We ran RPBE + transition-state theory with r2SCAN vibrations on cubic zirconium trialuminide (Pm-3m) (stoichiometric crystal) (remark: the same calculation in r2SCAN missed its lab check on diffusion in compounds; a lower path may exist) and found that its activation energy for net-transport (not tracer) diffusion of Zr at 300 °C is 2.27 eV, its log₁₀(D / cm² s⁻¹) for net Zr transport at 100 °C (non-tracer) is -32.4, its log₁₀(D / cm² s⁻¹) for net Zr transport at 300 °C (non-tracer) is -21.5 and its log₁₀(D / cm² s⁻¹) for net Zr transport at 400 °C (non-tracer) is -18.6.

When SiH3 adsorbed on Rh(111) with an Cl precoverage of 7.0 nm⁻² (1.01 nm² cell) is calculated with rev-vdW-DF2 (remark: this method missed its lab check on clean surfaces; an adsorbed state may be short-lived), the ΔE_form (ref. SiH4(g) and H2(g)) is -1.02 eV.

We ran DD-PBE0 on HSE06 geometries on an In-site vacancy (V_In) in bixbyite indium oxide (charge +2, spin 3/2, on the In site with 6 O at a mean 2.19 Å, about C2 symmetry, nucleus: In with 6 O at 2.12 to 2.47 Å, 4.16 Å from the atom with the most spin, mean of 2 alike) (remark: a lower, rearranged state exists; the state is in doubt; the ground state is unsure) and found that its quadrupolar coupling constant CQ of ¹¹⁵In is 210 MHz and its spin density integrated over the atom's Voronoi cell is -0.001 electrons.

We ran r2SCAN on (Ca, Ti) co-doped layered hexagonal GaN with 25% Ca and 25% Ti on the cation sites, layers held flat (stress-free, one quasi-random Ga24Ca12Ti12N48 cell) (remark: not checked against measurements) and found that its unit-cell edge length a is 3.537 Å and its c-axis lattice constant is 4.602 Å.

We ran HSE06 on Ba on Al's site in wurtzite AlN (P63mc) (with the pure elements as reservoirs) (remark: not checked against measurements) and found that its ΔHf (EF = E_VBM + Eg/2) is 6.51 eV, its energetically most favorable charge state, Fermi level halfway between VBM and CBM is -1 e, its defect formation energy ΔHD,q (q = +2, EF = EV) is 6.39 eV, its defect formation energy ΔHD,q (q = +1, EF = EV) is 6.88 eV, its defect formation energy ΔHD,q (q = 0, EF = EV) is 7.78 eV and its defect formation energy ΔHD,q (q = -1, EF = EV) is 9.31 eV.

When a Ru dopant on an In site (Ru_In) in monoclinic InAl7N8 (Cm) (an ordered alloy) is calculated with HSE06, the highest stable defect charge state is 2 e and the lowest stable defect charge state is -2 e.

When gaseous HfCl4(py) (name: tetrachloro(pyridine)hafnium) is calculated with binary-encounter-Bethe (BEB) theory on Hartree-Fock orbitals with an ωB97M-V threshold (remark: not checked against measurements; Hartree-Fock's electronic state may differ from DFT's), the total EI cross section (12 eV) is 0.258 Å², the total EI cross section (15 eV) is 2.97 Å², the total EI cross section (20 eV) is 9.05 Å², the total EI cross section (30 eV) is 17.6 Å², the total EI cross section (50 eV) is 24.9 Å² and the total EI cross section (70 eV) is 26.5 Å².

We ran r2SCAN+rVV10 on the reaction C4H11OSi* → CH3* + C3H8OSi* at a full inhibitor layer of methoxytrimethylsilane (bound by SiMe3(OMe) → SiC4H11O* + ½ H2; 2.7 per nm²) on clean W(110) (1.48 nm² cell) (remark: this method missed its lab check on layers' densities and losses; a product that is written as adsorbed lies loose; other bonds change too; some of the layer's molecules broke further as it was packed; the products may lie far above their lowest places) and found that its heat of reaction at the DFT energy level (ΔE), to adsorbed products is 0.24 eV.

We ran transition-state theory on optB88-vdW//r2SCAN+rVV10 on the reaction Mo(NtBu)2(NMe2)2 → Mo(NtBu)2(NMe2)* + NMe2* (Mo(NtBu)2(NMe2)2 = bis(tert-butylimido)bis(dimethylamido)molybdenum) at a full inhibitor layer of butylphosphonic acid (bound by BuPO3H2 → PC4H10O3* + ½ H2; 5.9 per nm²), less one molecule per cell, on clean Mo(110) (1.54 nm² cell, gas at 10 Pa) (remark: not checked against measurements; a surface atom is drawn up, over an unknown barrier; from a constrained structure, not a true saddle; its electronic state is in doubt; the final products' energy is unknown; the inhibitors move aside, over an unknown barrier; the reference layer relaxed to a lower form; the top may be a constrained point on the way into the layer; with estimated vibrations) and found that its log₁₀ of the net reaction rate per surface site (s⁻¹) at 150 °C, side reactions ignored is -95.5, its log₁₀ of the net reaction rate per surface site (s⁻¹) at 250 °C, side reactions ignored is -78.5 and its log₁₀ of the net reaction rate per surface site (s⁻¹) at 350 °C, side reactions ignored is -66.9.

We ran HSE06 on a vacancy of O next to a vacancy of Si in Si2N2O (Cmc21) (charge -3, spin 1/2, about C1 symmetry, nucleus: N with 2 Si at 1.61 to 1.62 Å, 3.77 Å from the atom with the most spin) and found that its a_iso(¹⁴N) is 3.92 MHz, its dipolar hyperfine coupling T of ¹⁴N (A∥ = A_iso + 2T) is 0.47 MHz, its quadrupolar coupling constant CQ for nitrogen-14 is -1.13 MHz, its ηQ is 0.87, its spin density integrated over the atom's Voronoi cell is 0.014 electrons and its s-projected spin magnetization within the atom's PAW sphere is 0.001 electrons.

We ran DD-PBE0 on N-doped amorphous In-Zn-O (one N_O, In:Zn = 5:1) (at an O site originally bonded to Zn at 2.04 Å, In at 2.27 Å, In at 2.32 Å, In at 2.43 Å, In at 2.53 Å, Fermi level at the conduction band minimum, against ½N2 and ½O2) (remark: a learned potential made the glass; not checked against measurements, and a related check on crystals missed; one site in one model) and found that its formation energy of the defect in the +1 charge state is 5.01 eV and its formation energy of the defect in the -1 charge state is 3.84 eV.

When a vacancy of S beside a vacancy of S in the same plane in free-standing monolayer 1T-PtS2 is calculated with rev-vdW-DF2, the ground-state charge for electron chemical potential at midgap is 0.00 e.

We ran r2SCAN on a two-dimensional SnSe monolayer with the SnS-type lattice (at -1% biaxial strain, uniform polarization reversal at fixed lattice) (remark: not checked against measurements) and found that its FE switching barrier height is 96.03 meV per 4-atom cell.

We ran LAK on r2SCAN geometries on an O atom (bonded to 2 In and 2 Zn; 3.72 Å from the defect) at interstitial H (charge -1; as a hydroxyl; nearest metals In at 2.4 Å, In at 2.5 Å, Ga at 2.9 Å, Ga at 2.9 Å and In at 3.1 Å) in amorphous 4:2:3 indium-gallium-zinc oxide (remark: such values missed their lab check; a learned potential made the glass; it may ionize in a larger cell; metals trap two of the electrons, and in HSE06 such forms are almost never as stable as charge +1; includes a lasting rearrangement of the glass) and found that its NQCC C_Q for ¹⁷O is 2.01 MHz.

We ran r2SCAN+rVV10 on Sc in place of Al at the 180° domain wall on (21-30) in wurtzite AlN (an IDB* with a kink every 2½ cells, whose step moves those kinks, at -2% biaxial strain across the polar axis, charge 0, one defect per 81 Å² of wall) and found that its min. Sc bond length (most stable DW site) is 2.02 Å, its Sc Bader charge at the energetically favored wall site is 1.87 e, its shortest Sc bond length in the preferred domain is 2.01 Å and its QB(Sc), lower-energy domain is 1.87 e.

When substitutional Os on the Mo site in freestanding 2H-MoSe2 monolayer is calculated with rev-vdW-DF2, the ground-state charge for electron chemical potential at midgap is 0.00 e.

When the reaction H2* → 2 H* on Al/Ni-terminated NiAl(110) precovered with 7.5 Al(CH3) per nm² (0.94 nm² cell) is calculated with r2SCAN+rVV10//rev-vdW-DF2 (remark: the same calculation in rev-vdW-DF2 missed its lab check on clean surfaces' barriers; the layer rearranges into a higher form than its reference, and a lower one may exist; a lower path, on which other bonds change too, may exist; DFT didn't follow the whole path), the Ea from the adsorbed reactant is 1.32 eV, the reverse reaction barrier with respect to separately adsorbed products is 1.66 eV, the transition-state energy referenced to the vapor-phase reactant is 1.28 eV and the ΔETS relative to the clean surface (gas-phase reference for both) is 1.30 eV.

We ran r2SCAN+rVV10 on the reaction Si-O + H2O → Si-OH + H-O of one molecule with one Si-O bond in amorphous Si30B8O72 (borosilicate glass, 4 B : 15 Si) (at one 1.63 Å bond picked as typical, with the attacked Si bonded to 4 O, and the leaving O to 2 Si at an angle of 140° to the bond) (remark: this method missed its lab check on reaction energies; the glass is a bond-switching model) and found that its reaction energy ΔE referenced to the isolated molecule and the bare glass, negative if favorable is 0.39 eV.

When a C dopant on a Zn site (C_Zn) in wurtzite zinc oxide (charge +2, C relaxed off the site) is calculated with PBEsol (remark: rough, as an atom is too loosely held to be harmonic), the on-site IFC of C (softest axis) is 17.6 eV/Å², the intermediate principal value of the onsite force-constant tensor Φii of the carbon atom is 57.7 eV/Å² and the on-site IFC of C (stiffest axis) is 59.3 eV/Å².

When the reaction CH3* + H* → CH4(g) (recombinative desorption) at the two atoms of one dimer (In-CH3 and P-H) on otherwise clean InP(001) with the (2×4) mixed-dimer reconstruction (2.77 nm² cell) is calculated with r2SCAN+rVV10, the transition-state Bader charge of the reacting In atom is 0.57 e, the transition-state Bader charge of the reacting P atom is -0.81 e, the transition-state Bader charge of the reacting H atom is 0.11 e and the transition-state Bader charge of the reacting C atom is -0.38 e.

We ran PBEsol ΔSCF on r2SCAN+rVV10 geometries on a surface Hf atom (bonded to 6 O, and to As of the adsorbate; 3.3 Å below the adsorbate-free surface's top heavy atom) beside intact adsorbed AsH3 on amorphous HfO2 with 6.7 OH per nm² (coverage 0.84 per nm²) (remark: its lab check passed, but had no case like this; one small patch, and a learned potential made the glass; its calibration, in a metal, may not carry over; less sure for a transition metal in a compound) and found that its EB(Hf 4f7/2) (adsorbate-free surface E_vac = 0, calibrated to one experimental line) is 20.41 eV.

When a vacancy of Pd in free-standing monolayer PdSe2 (pentagonal) is calculated with rev-vdW-DF2 (remark: such values missed their lab check), the donor level (1+/0) above Ev is -0.33 eV, the donor ionization energy (1+/0) is 1.72 eV, the ε(+1/0) vs. vacuum is -5.92 eV, the acceptor ionization energy (0/1-) is 0.98 eV, the acceptor level (0/1-) below Ec is 0.41 eV and the ε(0/-1) vs. vacuum is -4.62 eV.

When Al_W–V_W defect complex in hexagonal Al5W (P6322) is calculated with r2SCAN + transition-state theory with r2SCAN vibrations (remark: this method missed its lab check on diffusion in compounds; its lowest form is Al vacancy plus 2 × Al on W's site; uses lower magnetic states in which it wasn't relaxed), the log10(D_defect,c / cm² s⁻¹) at 300 °C is -41.5.

When Si–Cl hydrolysis of SiH3-Cl (aqueous, HF-assisted) (3 further explicit waters, etchant at 1 mol/L, associative path) is calculated with ωB97M-V/SMD//B3LYP-D4 (remark: this method missed its lab check; the change with temperature is unreliable), the ΔG‡ at 80 °C (maximum rise in G from the reactants or any prior minimum) is 41.9 kJ mol⁻¹ and the log10 of the pseudo-first-order Eyring rate constant per bond in s⁻¹ at 80 °C and 1 mol/L etchant is 6.7.

When adsorbed atomic S on the (111) surface of Ni (Fm-3m) (unreconstructed, with the A step (close-packed, with a square microfacet), on the vicinal (557) surface with terraces 12.0 Å wide, one S per 7.3 Å of step, with S in the terrace's middle, in an hcp hollow, bonded to 3 Ni of the terrace) is calculated with PBEsol, the local magnetic moment on S is 0.0 μ_B.

When the gas-phase reaction Hf(CH3O)3Cp + Si(NH2)4 → Hf(CH3O)3(NH2) + Si(NH2)3(cyclo[CHCHCHCHCH]) (second reactant: a molecular model of an amino group; surface modeled: silicon nitride) is calculated with transition-state theory with Eckart tunneling on PBE0-D3(BJ)//ωB97X-D3(BJ) (remark: not checked against measurements; another of the model's groups binds in the highest saddle, which may lie too low), the log10 of the bimolecular rate constant in cm³/(molecule·s) at 100 °C (high-pressure limit) is -28.9, the log10 of the bimolecular rate constant in cm³/(molecule·s) at 200 °C (high-pressure limit) is -26.4, the log10 of the bimolecular rate constant in cm³/(molecule·s) at 300 °C (high-pressure limit) is -24.7 and the log10 of the bimolecular rate constant in cm³/(molecule·s) at 400 °C (high-pressure limit) is -23.5.

When 4-atom Au cluster on clean W2N(001) in the tetragonal β-Mo2N structure type (unreacted with the surface) is calculated with PBEsol (remark: the same calculation in r2SCAN+rVV10 missed its lab check; the surface is metastable, as it has a lower form), the energy of the heaped or upright form less the flat-lying form is 1.74 eV.

We ran ωB97M-V//ωB97X-D3(BJ) on the gas-phase dissociation of the loosely bound CHF2Br⁻ complex into CHFBr⁻ and F (remark: not checked against measurements) and found that its 0 K dissociation energy is 4.47 eV.

We ran HSE06 on r2SCAN geometries on an O atom (bonded to 3 Ga and 1 Zn; to 3 Ga without the defect; 3.33 Å from the defect) at an O vacancy (charge +2; the missing O was bonded to 1 In, 1 Ga and 1 Zn; nearest metals Zn at 1.7 Å, Ga at 2.0 Å, In at 2.3 Å, Ga at 2.6 Å and Ga at 2.8 Å) in amorphous In-Ga-Zn oxide (In:Ga:Zn = 1:3:2) (remark: such values missed their lab check; a learned potential made the glass; the sign means little, as η is near 1) and found that its NQCC C_Q for ¹⁷O is 3.18 MHz.

We ran ωB97M-V//ωB97X-D3(BJ) on gaseous Zn(NHMe) (name: (methylamido)zinc) and found that its weight of Zn-centered 4s orbitals in the relaxed anion's excess-electron orbital is 67 %, its weight of N-centered 2p orbitals in the relaxed anion's excess-electron orbital is 11 %, its weight of N-centered 2s orbitals in the relaxed anion's excess-electron orbital is 7 %, its residual weight of the relaxed anion's extra-electron orbital after projecting out the occupied free-atom shells is 12 % and its RMS radius of the excess-electron orbital in the relaxed anion is 2.1 Å.

When the band of the O-H stretch of hydrogen-bonded OH bonded to two Al (2 modes per cell) at the reacting site before the step O-H* + MoCl5 → O-MoCl4* + HCl on hydroxylated α-Al2O3(0001) slab bearing 15.3 bridging OH per square nanometer of surface (1.4 nm² cell) is calculated with PBEsol, the mean bond distance of the stretching bonds is 0.989 Å.

We ran r2SCAN+rVV10 with PBEsol's Born charges and ε∞ on rutile TiO2 with 2 In for Ti and 1 O vacancy in 8 formula units (lowest arrangement found, stress-free, space group Imm2, the ideal rutile cell's axes a ≤ b, single domain at 0 K and fixed strain) (remark: this method missed its lab check; undoped rutile TiO2 comes out much too soft) and found that its large-signal permittivity along b over ±1 MV/cm is 34.5, its induced dipole moment per unit volume along b at 1 MV/cm (dielectrically stiffer sense) is 2.94 μC/cm², its charged energy density for a b-axis field of 1 MV/cm with the dielectrically stiffer polarity is 1.47 J/cm³, its induced polarisation along the b axis at 1 MV/cm (softer polarity) is 2.99 μC/cm² and its energy-storage density W at E = 1 MV/cm (E ∥ b, softer polarity) is 1.49 J/cm³.